Relaxed structures from a DFT study of interstitial H in amorphous In-Sn-Zn oxide (In:Sn:Zn = 1:1:1)

They can include metastable forms and reference structures, such as a clean host or a free molecule. Learned potentials proposed many of the starting structures, and made any amorphous part.

A periodic cell (HIn20O90Sn20Zn20, charge -1), relaxed in r2SCAN:
151
Lattice="12.3666 0 0 0 12.3666 0 0 0 12.3666" pbc="T T T"
O 2.614 2.216 0.138
O 0.939 7.03 0.064
O 5.529 10.02 0.104
O 3.096 5.333 0.21
O 2.053 11.131 0.243
Zn 0.927 9.489 0.334
O 0.499 4.138 0.405
In 4.276 3.483 0.557
O 4.07 7.922 0.574
O 9.72 0.132 0.7
O 5.789 4.85 0.715
O 8.836 9.207 0.784
Zn 9.127 5.339 1.012
O 11.502 10.083 0.985
Sn 7.983 1.06 1.234
Zn 7.181 10.003 1.211
O 0.515 0.796 1.289
O 10.72 6.724 1.36
Sn 2.6 6.825 1.452
O 4.16 11.877 1.462
O 6.106 2.056 1.584
O 10.283 3.971 1.648
Sn 1.419 2.574 1.76
Zn 6.052 6.753 1.872
O 2.034 8.741 1.918
In 4.337 9.58 1.915
Sn 11.929 5.208 2.099
O 7.217 11.782 2.127
Sn 2.171 11.957 2.088
Zn 6.688 3.841 2.235
In 11.303 11.947 2.176
O 3.12 3.57 2.304
O 7.666 5.54 2.298
In 10.205 8.848 2.349
Zn 5.42 0.466 2.504
O 6.206 8.796 2.572
O 1.382 5.871 2.738
O 4.096 6.439 2.825
O 8.52 1.772 3.011
O 0.117 3.415 3.041
O 0.709 11.053 3.128
O 2.396 1.227 3.181
In 10.357 2.796 3.338
O 10.007 10.784 3.388
O 3.234 10.48 3.498
O 8.748 7.946 3.608
O 11.938 8.443 3.6
Zn 8.984 6.05 3.668
O 11.129 0.909 3.798
O 5.432 3.903 3.781
Sn 3.401 4.801 3.808
Sn 1.451 9.268 3.791
O 10.918 5.504 3.894
In 8.195 12.223 4.164
O 5.815 0.275 4.402
Sn 7.094 8.71 4.492
O 6.24 6.887 4.632
Zn 5.435 2.121 4.872
O 8.341 4.778 4.945
O 2.412 7.843 4.928
Zn 11.171 10.041 4.861
O 2.057 3.895 4.981
Zn 11.207 7.129 4.967
Zn 4.566 11.13 4.964
Zn 2.289 1.266 5.099
Zn 0.166 4.326 5.109
O 7.95 10.41 5.136
O 5.282 9.373 5.201
Sn 6.356 5.012 5.299
O 10.95 3.033 5.406
In 4.362 7.538 5.517
O 4.257 5.403 5.579
O 0.699 9.736 5.666
Sn 10.981 0.891 5.795
O 8.917 1.049 5.768
O 10.327 8.554 5.86
O 3.845 2.089 5.991
O 6.441 3.184 6.131
O 0.077 6.116 6.104
O 0.685 0.803 6.172
O 3.252 11.885 6.196
O 10.726 11.287 6.357
In 9.471 4.024 6.468
In 1.312 7.852 6.74
O 7.545 8.385 6.728
Sn 9.056 9.752 6.791
In 2.859 3.767 6.941
In 1.488 11.134 6.961
O 6.815 5.588 7.284
O 0.683 3.62 7.415
In 4.296 0.716 7.649
O 2.221 5.842 7.607
Zn 8.574 1.159 7.728
O 4.643 7.546 7.689
O 10.766 1.212 7.853
O 10.475 5.094 7.914
O 2.393 9.375 7.895
O 8.31 11.314 7.867
O 8.451 3.191 8.023
Sn 6.45 3.693 8.066
Sn 0.102 5.445 8.1
In 0.48 1.713 8.244
O 4.53 4.338 8.162
Sn 6.646 7.422 8.229
O 5.322 11.33 8.242
O 2.712 1.964 8.383
Zn 4.292 9.689 8.445
O 5.874 1.801 8.547
O 0.222 7.474 8.499
O 10.165 9.537 8.477
In 10.779 11.506 8.594
O 0.546 11.882 8.642
Sn 3.702 5.966 8.958
Zn 10.881 7.972 9.241
O 8.05 6.854 9.476
O 6.215 9.081 9.475
Sn 7.035 11.152 9.451
O 8.132 0.735 9.629
In 9.424 4.81 9.759
Zn 1.828 8.782 9.767
H 10.536 6.475 9.922
O 6.996 3.868 10.036
O 2.752 4.251 10.118
O 0.073 4.98 10.102
O 5.282 6.571 10.085
O 2.535 6.994 10.204
O 2.933 0.177 10.369
O 0.743 1.839 10.394
Sn 2.824 2.215 10.435
O 3.721 9.608 10.422
Sn 6.557 1.792 10.504
O 10.261 3.069 10.542
O 10.95 12.085 10.628
O 0.622 9.81 10.789
O 8.233 10.255 10.787
In 0.886 11.919 10.812
Zn 9.66 1.299 10.871
O 5.979 12.237 10.887
O 4.772 2.504 11.097
O 10.458 8.597 11.087
Zn 11.975 3.275 11.212
In 8.439 8.079 11.21
Sn 5.092 8.389 11.244
Sn 1.611 5.468 11.272
In 6.651 5.47 11.325
O 8.727 5.699 11.604
In 4.136 11.463 11.645
O 7.982 2.048 11.922
In 10.029 10.609 11.878
Zn 11.486 7.482 12.132
O 6.656 7.473 12.191

A periodic cell (HIn20O90Sn20Zn20, charge -1), relaxed in HSE06:
151
Lattice="12.3666 0 0 0 12.3666 0 0 0 12.3666" pbc="T T T"
O 2.529 2.28 0.118
O 5.504 10.018 0.115
O 3.029 5.389 0.246
Zn 0.794 9.343 0.223
O 1.927 11.052 0.166
O 0.456 4.204 0.395
In 4.162 3.571 0.468
O 4.057 7.914 0.559
O 9.699 0.138 0.679
O 5.726 4.843 0.699
O 8.819 9.222 0.758
Zn 9.07 5.322 1.043
O 11.488 10.12 0.964
Zn 7.163 9.974 1.24
O 0.496 0.813 1.281
Sn 7.965 1.039 1.261
O 10.659 6.717 1.384
O 4.073 11.87 1.395
Sn 2.535 6.864 1.462
O 6.148 2.018 1.632
O 10.246 3.975 1.704
Sn 1.414 2.579 1.789
Zn 6.028 6.762 1.912
O 2.041 8.763 1.928
In 4.302 9.56 1.902
Sn 2.101 11.94 1.994
Sn 11.885 5.213 2.099
O 7.195 11.761 2.131
Zn 6.609 3.833 2.206
In 11.287 11.958 2.167
O 3.121 3.578 2.295
O 7.61 5.524 2.328
In 10.218 8.831 2.288
Zn 5.376 0.426 2.469
O 6.173 8.788 2.592
O 1.298 5.923 2.702
O 4.053 6.446 2.814
O 8.573 1.692 3.023
O 0.108 3.428 3.033
O 2.379 1.192 3.13
O 0.711 11.06 3.113
O 9.991 10.796 3.348
In 10.351 2.789 3.36
O 3.243 10.472 3.484
O 8.746 7.964 3.583
O 11.939 8.49 3.584
Zn 8.966 6.06 3.675
O 11.17 0.929 3.798
O 5.437 3.921 3.807
Sn 3.466 4.797 3.798
Sn 1.459 9.29 3.793
O 10.916 5.53 3.908
In 8.212 12.184 4.164
O 5.774 0.269 4.376
Sn 7.111 8.714 4.506
O 6.255 6.902 4.66
Zn 11.153 10.067 4.831
Zn 5.443 2.111 4.887
O 2.079 3.979 4.947
Zn 11.231 7.169 4.94
O 8.356 4.853 5.038
O 2.429 7.882 4.953
Zn 4.554 11.117 4.952
Zn 2.301 1.198 5.059
Zn 0.172 4.358 5.086
O 5.311 9.374 5.234
O 7.983 10.388 5.154
Sn 6.367 5.03 5.329
O 10.904 3.071 5.418
In 4.374 7.554 5.538
O 4.286 5.43 5.571
O 0.704 9.744 5.663
Sn 10.978 0.918 5.781
O 8.916 1.027 5.76
O 10.338 8.583 5.849
O 3.819 2.09 5.97
O 6.436 3.198 6.141
O 0.07 6.148 6.121
O 0.681 0.825 6.158
O 3.232 11.887 6.197
O 10.745 11.331 6.326
In 9.514 4.124 6.544
In 1.319 7.87 6.75
O 7.592 8.383 6.776
Sn 9.103 9.741 6.827
In 2.855 3.785 6.895
In 1.462 11.145 6.952
O 0.682 3.644 7.338
O 6.79 5.585 7.321
In 4.283 0.72 7.63
O 2.24 5.848 7.62
Zn 8.552 1.217 7.701
O 4.684 7.564 7.703
O 10.775 1.284 7.823
O 2.415 9.392 7.866
O 8.315 11.295 7.851
O 8.445 3.243 8.04
Sn 6.433 3.687 8.074
O 4.514 4.329 8.123
O 10.482 5.141 8.064
Sn 0.118 5.465 8.082
In 0.504 1.751 8.206
O 5.33 11.329 8.212
Sn 6.692 7.406 8.254
O 2.722 1.984 8.385
Zn 4.354 9.655 8.372
O 5.851 1.793 8.534
O 0.233 7.463 8.51
O 10.276 9.66 8.485
In 10.739 11.641 8.563
O 0.532 11.921 8.612
Sn 3.723 5.933 8.967
Sn 7.041 11.162 9.412
O 8.108 6.826 9.494
Zn 11.506 8.652 9.517
O 6.271 9.064 9.495
O 8.114 0.741 9.592
Zn 2.013 8.807 9.765
In 9.432 4.729 9.865
O 6.884 3.821 10.049
O 0.289 4.817 9.978
O 5.301 6.575 10.069
O 2.904 4.271 10.244
O 2.581 6.988 10.197
O 0.751 1.832 10.345
O 2.896 0.167 10.387
Sn 2.805 2.209 10.428
O 3.78 9.607 10.393
Sn 6.524 1.763 10.496
O 10.286 2.997 10.579
O 0.567 9.741 10.595
O 10.968 12.053 10.634
H 10.864 5.96 10.72
O 8.259 10.294 10.742
In 0.855 11.899 10.768
O 5.965 12.2 10.834
Zn 9.631 1.255 10.942
In 8.418 8.16 11.112
O 10.451 8.542 11.127
O 4.735 2.377 11.162
Zn 12.012 3.266 11.2
Sn 1.608 5.515 11.265
In 6.604 5.46 11.325
Sn 5.114 8.387 11.257
O 8.618 5.528 11.628
In 4.134 11.457 11.61
O 7.932 1.968 11.919
Zn 11.256 6.972 11.917
In 10.009 10.6 11.891
O 6.686 7.487 12.153
O 0.887 7.129 12.365

A periodic cell (HIn20O90Sn20Zn20, charge -1), relaxed in r2SCAN:
151
Lattice="12.3666 0 0 0 12.3666 0 0 0 12.3666" pbc="T T T"
O 1.114 7.109 0.116
O 1.976 10.913 0.142
O 2.666 2.114 0.215
O 3.149 5.248 0.157
Zn 0.889 9.135 0.15
O 5.574 9.988 0.155
O 0.567 4.12 0.41
In 4.312 3.457 0.589
O 5.891 4.795 0.616
O 4.38 7.729 0.633
O 9.669 0.15 0.662
O 8.9 9.241 0.681
Zn 9.133 5.23 0.873
O 11.641 9.989 0.889
O 10.782 6.579 1.115
Sn 7.906 1.056 1.213
Zn 7.277 10.005 1.247
O 0.526 0.71 1.287
Sn 2.726 6.766 1.407
O 4.088 11.802 1.385
O 5.991 2.014 1.503
O 10.331 3.897 1.555
Sn 1.49 2.471 1.84
Zn 6.06 6.689 1.759
O 2.295 8.688 1.938
Sn 11.989 5.165 2.034
In 4.419 9.495 1.96
Sn 2.133 11.815 1.997
Zn 6.743 3.781 2.199
O 7.737 5.5 2.177
In 10.359 8.655 2.158
O 7.163 11.809 2.153
In 11.321 11.857 2.165
Zn 5.273 0.466 2.438
O 3.154 3.514 2.378
O 6.334 8.752 2.53
O 1.482 5.798 2.721
O 4.17 6.365 2.819
O 8.363 1.921 2.953
O 0.127 3.356 3.018
O 0.736 10.939 3.114
O 2.415 1.083 3.167
O 10.192 10.51 3.232
In 10.301 2.808 3.292
O 12.078 8.253 3.506
O 3.28 10.457 3.502
Zn 8.988 5.974 3.605
O 8.893 7.878 3.557
O 10.959 0.871 3.727
O 5.455 3.857 3.699
Sn 3.287 4.86 3.831
O 10.963 5.48 3.81
Sn 1.544 9.157 3.768
In 7.871 0.092 4.231
O 5.682 0.324 4.363
Sn 7.23 8.723 4.413
O 6.398 6.86 4.633
Zn 11.252 9.968 4.75
Zn 5.235 2.177 4.817
O 8.368 4.583 4.803
Zn 11.228 7.129 4.927
O 2.521 7.773 4.95
O 8.033 10.525 4.959
Zn 4.52 11.073 4.968
Zn 2.28 1.159 5.094
O 2.004 3.959 5.065
Zn 0.125 4.366 5.065
O 5.389 9.375 5.1
Sn 6.366 4.928 5.186
O 10.962 3.027 5.369
O 4.311 5.39 5.546
In 4.528 7.534 5.554
O 0.721 9.655 5.612
Sn 10.954 0.901 5.736
O 8.88 1.116 5.74
O 10.367 8.575 5.867
O 3.741 2.094 6.032
O 0.638 0.799 6.143
O 6.364 3.108 6.09
O 12.32 6.052 6.169
O 3.209 11.862 6.185
O 10.743 11.305 6.263
In 9.533 4.045 6.447
O 7.683 8.494 6.559
In 1.391 7.787 6.741
Sn 9.127 9.958 6.656
In 1.414 11.098 6.927
In 2.768 3.761 7.052
O 6.829 5.525 7.148
Sn 8.573 6.767 7.143
O 0.612 3.639 7.585
O 2.188 5.841 7.635
In 4.23 0.676 7.671
Zn 8.476 1.131 7.68
O 4.48 7.717 7.654
O 10.724 1.251 7.803
O 8.236 11.413 7.783
O 8.407 3.14 7.931
O 2.343 9.416 7.886
Sn 6.359 3.692 7.989
O 10.44 4.92 8.201
Sn 0.036 5.479 8.206
O 5.295 11.295 8.247
In 0.449 1.692 8.291
O 4.47 4.38 8.253
Zn 4.387 9.578 8.346
O 2.67 1.92 8.418
O 0.157 7.487 8.43
O 10.159 9.683 8.437
O 5.831 1.795 8.529
In 10.702 11.648 8.619
O 0.5 11.884 8.613
Sn 3.842 6.198 8.805
H 7.054 7.337 8.988
O 7.971 7.041 9.154
Zn 11.504 8.73 9.423
Sn 7.023 11.204 9.444
O 8.113 0.797 9.638
In 9.286 4.034 9.742
Zn 2.029 8.79 9.755
O 6.45 9.221 9.787
O 7.031 3.849 9.961
O 2.309 4.081 10.091
O 2.541 6.944 10.13
O 5.266 6.56 10.188
O 2.946 0.116 10.373
O 12.138 5.396 10.363
O 3.804 9.521 10.406
O 0.728 1.701 10.461
Sn 6.489 1.794 10.501
Sn 2.764 2.161 10.495
O 10.458 2.657 10.603
O 0.534 9.674 10.556
O 8.494 10.576 10.677
O 11.057 11.972 10.678
In 8.329 8.461 10.816
In 0.9 11.821 10.794
O 10.386 8.266 10.925
O 5.963 12.246 10.908
O 4.723 2.59 11.031
Zn 9.619 1.023 11.086
In 6.769 5.492 11.246
O 8.997 5.442 11.314
Sn 1.615 5.508 11.274
Sn 5.232 8.352 11.255
Zn 12.049 3.106 11.412
Zn 10.907 6.525 11.489
In 4.142 11.358 11.614
O 7.921 2.101 11.922
In 10.166 10.51 11.907
O 6.935 7.444 12.046

A periodic cell (HIn20O90Sn20Zn20, charge -1), relaxed in HSE06:
151
Lattice="12.3666 0 0 0 12.3666 0 0 0 12.3666" pbc="T T T"
O 1.135 7.126 0.1
Zn 0.867 9.143 0.142
O 2.642 2.148 0.212
O 3.127 5.261 0.157
O 5.544 9.977 0.17
O 1.96 10.909 0.153
O 0.541 4.145 0.396
In 4.276 3.493 0.55
O 5.87 4.798 0.575
O 4.376 7.716 0.636
O 9.682 0.145 0.665
O 8.893 9.25 0.684
Zn 9.137 5.21 0.861
O 11.615 9.992 0.882
O 10.781 6.56 1.105
Sn 7.931 1.054 1.232
O 0.542 0.715 1.304
Zn 7.262 10.002 1.257
Sn 2.709 6.761 1.413
O 4.077 11.832 1.367
O 6.051 2.031 1.541
O 10.321 3.891 1.596
Zn 6.061 6.71 1.726
Sn 1.505 2.466 1.855
Sn 11.98 5.159 2.025
O 2.312 8.67 1.966
In 4.408 9.473 1.961
Sn 2.143 11.819 1.99
O 7.165 11.811 2.137
Zn 6.678 3.824 2.184
O 7.725 5.496 2.154
In 10.345 8.677 2.169
In 11.343 11.853 2.171
Zn 5.298 0.463 2.417
O 3.165 3.515 2.369
O 6.321 8.755 2.544
O 1.46 5.791 2.698
O 4.15 6.349 2.811
O 8.455 1.818 2.981
O 0.142 3.358 3.002
O 0.76 10.929 3.091
O 2.413 1.08 3.168
O 10.205 10.527 3.23
In 10.353 2.761 3.288
O 8.88 7.878 3.546
O 12.077 8.28 3.509
O 3.295 10.46 3.483
Zn 8.983 5.963 3.587
O 5.441 3.879 3.729
O 11.057 0.862 3.752
Sn 3.325 4.843 3.83
O 10.972 5.494 3.802
Sn 1.546 9.165 3.77
In 7.877 0.07 4.237
O 5.7 0.332 4.354
Sn 7.23 8.716 4.42
O 6.392 6.869 4.656
Zn 5.247 2.175 4.84
O 8.347 4.628 4.842
Zn 11.255 9.974 4.758
Zn 11.231 7.14 4.926
Zn 0.133 4.391 5.037
O 2.526 7.809 4.965
O 8.042 10.51 4.95
Zn 4.529 11.075 4.957
Zn 2.28 1.151 5.099
O 2.023 3.987 5.06
O 5.398 9.374 5.105
Sn 6.356 4.946 5.215
O 10.952 3.029 5.366
O 4.314 5.415 5.544
In 4.525 7.549 5.562
O 0.736 9.672 5.609
Sn 10.963 0.899 5.747
O 8.898 1.089 5.742
O 10.357 8.588 5.859
O 3.735 2.099 6.041
O 6.353 3.13 6.106
O 0.641 0.8 6.159
O 12.328 6.056 6.168
O 3.219 11.865 6.19
O 10.735 11.312 6.266
In 9.531 4.047 6.446
O 7.696 8.493 6.553
In 1.395 7.785 6.743
Sn 9.127 9.96 6.658
In 1.442 11.087 6.93
In 2.77 3.77 7.05
O 6.815 5.524 7.175
Sn 8.55 6.768 7.161
O 0.644 3.642 7.608
O 2.193 5.846 7.634
In 4.235 0.684 7.67
Zn 8.482 1.117 7.677
O 4.481 7.717 7.655
O 10.748 1.238 7.808
O 8.204 11.388 7.773
O 8.403 3.145 7.926
O 2.345 9.405 7.884
Sn 6.354 3.693 8.003
O 10.461 4.883 8.192
Sn 0.039 5.479 8.193
In 0.475 1.685 8.276
O 4.464 4.391 8.253
O 5.286 11.306 8.253
O 2.685 1.906 8.433
O 0.15 7.482 8.41
Zn 4.391 9.579 8.366
O 10.168 9.704 8.425
O 5.816 1.809 8.536
In 10.749 11.639 8.603
O 0.526 11.876 8.603
Sn 3.845 6.206 8.795
H 7.051 7.426 8.995
O 7.951 7.092 9.157
Zn 11.491 8.719 9.419
Sn 7.018 11.198 9.436
O 8.091 0.785 9.621
In 9.29 4.021 9.728
Zn 2.027 8.775 9.754
O 6.43 9.231 9.804
O 7.022 3.835 9.963
O 2.299 4.057 10.132
O 2.537 6.922 10.113
O 5.249 6.565 10.195
O 12.15 5.415 10.34
O 2.926 0.11 10.414
O 0.723 1.682 10.44
O 3.798 9.51 10.42
Sn 6.478 1.774 10.498
Sn 2.753 2.146 10.501
O 0.535 9.672 10.543
O 10.436 2.673 10.64
O 8.479 10.571 10.678
O 11.055 11.957 10.664
In 8.322 8.474 10.834
In 0.898 11.804 10.786
O 10.366 8.255 10.913
O 5.948 12.23 10.883
O 4.714 2.547 11.049
Zn 9.611 1.018 11.07
In 6.765 5.499 11.22
O 8.975 5.418 11.297
Sn 1.604 5.512 11.271
Sn 5.222 8.349 11.262
Zn 12.068 3.094 11.391
Zn 10.899 6.521 11.482
In 4.141 11.351 11.617
O 7.905 2.037 11.915
In 10.14 10.536 11.919
O 6.926 7.445 12.034

A periodic cell (In20O90Sn20Zn20), relaxed in r2SCAN:
150
Lattice="12.3666 0 0 0 12.3666 0 0 0 12.3666" pbc="T T T"
O 3.036 5.292 0.095
O 1.045 7.183 0.106
Zn 0.835 9.171 0.148
O 5.572 10.041 0.146
O 2.621 2.254 0.249
O 0.391 4.362 0.23
O 1.96 10.904 0.186
In 4.261 3.622 0.589
O 4.342 7.8 0.585
O 9.696 0.227 0.689
O 5.893 4.915 0.729
O 8.91 9.345 0.861
O 11.6 10.026 0.883
Zn 9.07 5.188 0.984
Sn 7.913 1.047 1.248
O 10.71 6.618 1.2
Zn 7.228 9.98 1.206
Sn 2.704 6.816 1.328
O 0.586 0.67 1.357
O 4.074 11.814 1.434
O 6.026 2.016 1.537
O 10.341 3.862 1.524
In 4.404 9.495 1.939
Sn 1.605 2.377 1.959
Sn 11.971 5.179 1.981
O 2.259 8.688 1.985
Sn 2.128 11.737 2.08
In 11.289 11.823 2.085
Zn 6.734 3.739 2.22
Zn 6.006 6.596 2.162
In 10.312 8.694 2.226
O 7.151 11.807 2.197
O 7.775 5.413 2.393
Zn 5.277 0.481 2.483
O 3.205 3.547 2.471
O 6.296 8.726 2.545
O 1.45 5.847 2.696
O 4.083 6.365 2.797
O 0.174 3.348 2.909
O 8.451 1.857 3.014
In 10.464 2.634 3.138
O 0.692 10.887 3.187
O 2.473 1.024 3.251
O 10.157 10.571 3.295
O 3.273 10.438 3.538
Zn 9.116 6.011 3.647
O 11.99 8.341 3.641
O 8.894 7.92 3.666
O 11.084 0.763 3.755
O 5.619 3.866 3.79
O 11.012 5.451 3.802
Sn 1.552 9.12 3.827
Sn 3.075 4.978 3.866
In 7.891 0.031 4.244
O 5.714 0.355 4.421
Sn 7.184 8.724 4.43
O 6.252 6.882 4.488
Zn 11.413 10.172 4.662
Zn 5.345 2.233 4.897
Zn 11.278 7.126 4.977
O 2.497 7.721 4.97
O 8.043 10.478 5.042
Zn 4.511 11.121 5.01
O 1.898 3.919 5.087
Zn 12.365 4.343 5.118
Zn 2.325 1.2 5.179
O 5.368 9.411 5.15
O 10.889 2.96 5.27
Sn 6.303 5.044 5.269
O 8.478 5.291 5.376
O 4.236 5.412 5.529
In 4.493 7.578 5.606
Sn 10.97 0.822 5.748
O 0.72 9.656 5.68
O 8.866 1.188 5.781
O 3.815 2.183 6.082
O 6.64 3.193 6.102
O 0.075 6.077 6.101
O 0.623 0.793 6.182
In 9.157 3.494 6.241
O 3.185 11.933 6.203
O 10.084 7.912 6.306
O 10.688 11.162 6.254
O 7.597 8.348 6.556
Sn 9.088 9.794 6.704
In 1.486 7.796 6.842
In 1.424 11.126 6.999
In 2.673 3.789 7.092
Sn 8.644 6.644 7.106
O 6.765 5.611 7.24
O 0.435 3.658 7.589
In 4.197 0.748 7.716
O 10.169 5.104 7.695
O 2.138 5.818 7.68
O 4.331 7.706 7.674
Zn 8.483 1.076 7.789
O 10.662 1.164 7.779
O 8.284 11.364 7.814
O 2.362 9.478 7.93
O 8.364 3.113 8.074
Sn 6.339 3.757 8.065
Sn 12.214 5.536 8.081
O 4.436 4.4 8.225
O 5.276 11.377 8.213
O 0.069 7.521 8.347
In 0.342 1.72 8.355
O 2.576 1.961 8.434
Zn 4.495 9.569 8.378
O 10.086 9.573 8.49
O 5.792 1.87 8.568
In 10.629 11.562 8.659
O 0.419 11.904 8.654
Sn 3.772 6.18 8.879
O 8.544 6.657 9.094
Sn 6.96 11.264 9.447
Zn 11.534 8.682 9.499
In 9.256 4.402 9.616
O 6.355 9.252 9.554
O 8.038 0.771 9.677
Zn 2.074 8.909 9.814
O 6.977 3.934 10.03
O 2.249 4.159 10.068
O 2.424 7.015 10.111
O 11.933 5.473 10.204
In 8.321 8.403 10.223
O 5.164 6.562 10.268
O 10.348 2.82 10.374
O 3.831 9.593 10.424
O 2.852 0.198 10.456
O 0.631 1.774 10.514
Sn 6.452 1.863 10.55
Sn 2.683 2.243 10.53
O 0.513 9.73 10.559
O 8.371 10.487 10.659
O 10.94 11.986 10.7
In 0.817 11.877 10.853
O 5.879 12.309 10.905
Zn 9.606 1.166 11.046
O 10.32 8.356 10.96
O 4.668 2.662 11.076
Sn 1.445 5.589 11.208
Sn 5.286 8.412 11.229
Zn 11.869 3.246 11.336
In 6.753 5.595 11.313
O 8.969 5.431 11.465
Zn 10.693 6.591 11.566
In 4.091 11.411 11.648
O 7.075 7.612 11.775
O 7.921 2.09 11.945
In 10.045 10.43 11.886
